Computed values

hydroxylated (0001) surface of hexagonal La2O3 with 10.0 OH groups per nm², reaction OH* + AcOH → OAc* + H2O (surface group's replacement), 1.20 nm² simulation cell / HSE06-D3(BJ)//r²SCAN+rVV10 (remark: not checked against measurements; no saddle was found; the product isn't quite the equation's) / effective energy barrier including the desorption step (largest climb from any state to any later state) 0.42 eV
P diffusion into the Ru(10-10) surface, 1.4 P atoms/nm², from the most stable surface site to the most stable site 2.15–4.3 Å below the surface / rev-vdW-DF2 (remark: not checked against measurements; the saddle leads to a state with a displaced host atom) / effective barrier for the overall process, ZPE not included 5.61 eV / change in the energy barrier on including zero-point energy 0.01 eV / prefactor of the rate constant at 300 °C 2.2e+12 s⁻¹
Cl migration toward the interior of NiSi at its Ni/Si-terminated (111) facet, axes b < a < c, 1.3 Cl atoms/nm², from its most stable site on the surface to that 2.15 to 4.3 Å deep / r²SCAN+rVV10 on rescaled rev-vdW-DF2 geometries (remark: not checked against measurements; a whole plane shifted sideways, so it may depend on the slab's size; the saddle leads to a state with a displaced host atom) / effective barrier for the overall process, ZPE not included 7.42 eV
outward diffusion of O at the Si/Ti-terminated Ti5Si3(0001) surface, the most weakly bound atom of an adsorbed layer of 4.2 O atoms/nm² (2 per cell), with the others left on the surface, from its most stable site up to 2.15 Å deep to that on the surface / r²SCAN+rVV10 on rescaled rev-vdW-DF2 geometries (remark: not checked against measurements; the slab may have a lower magnetic state; the saddle leads to a state with another adatom moved) / effective barrier for the overall process, ZPE not included 2.83 eV
hydroxylated monoclinic HfO2 (-111) with terminal OH, bridging OH and H2O densities of 2.3, 2.3 and 2.3 nm⁻² respectively, reaction O-H* + HfCl4 → O-HfCl3* + HCl (first ligand exchange), computational cell spanning 1.31 nm^2 / rev-vdW-DF2//r²SCAN+rVV10 (remark: r2SCAN+rVV10 missed its lab check on barriers; a higher saddle may lie on the way; other bonds change too; the path ends above the lowest product, and the step's own rise may be far lower; the products lie above the transition state; the saddle covers only part of the step; the saddle may be that of another motion) / overall Ea (max. rise from any state to a later state, incl. desorption) 1.83 eV
fluorinated wurtzite ZnO(10-10), with 11.9 F per nm², ligand transfer F* + B(CH3)3 → CH3* + BF(CH3)2, which hands CH3 to a top Zn atom (originally bonded to 4 F and 1 O), 1.34 nm² cell / ωB97M-V//r²SCAN+rVV10 (remark: r2SCAN+rVV10 missed its lab check on barriers; a more strongly bound state lies off this path; the surface is metastable, as it has a lower form) / overall activation barrier including product desorption (maximum energy increase from any state to a subsequent one) 0.65 eV
H-capped GaP(001)-2×2, reaction Ga(C2H5)3(g) + H* → Ga(C2H5)2* + C2H6(g) (exchange with a surface group; the molecule's C atom bonds to the surface group's H atom, and the rest of the molecule stays on the surface) at a surface P atom, one H atom per surface dimer, 1.18 nm² supercell / r²SCAN+rVV10 (remark: not checked against measurements; includes a rearrangement after desorption) / effective energy barrier including the desorption step (largest climb from any state to any later state) 0.84 eV
hydroxylated α-Al2O3(0001) (15.3 bridging OH nm⁻²), reaction O-H* + O-Zn(OH)* → (O)2Zn* + H2O (condensation; following O-H* + ZnMe2 → O-ZnMe* + CH4 and then O-ZnMe* + H2O → O-Zn(OH)* + CH4; the grafted Zn is bonded to one O and two OH of the surface), computational cell spanning 1.37 nm^2 / RPBE//r²SCAN+rVV10 (remark: not checked against measurements; the path ends above the lowest product, and the step's own rise may be far lower) / overall Ea (max. rise from any state to a later state, incl. desorption) 1.90 eV